DFT results

At the r2SCAN+D3(BJ) level, α-beryllium chloride [Ibam] (under uniaxial strain of +1.5% in the [001] direction) shows a longest distance from Be to its first shell of neighbours of 2.031 Å and a mean transverse strain of -0.245 %.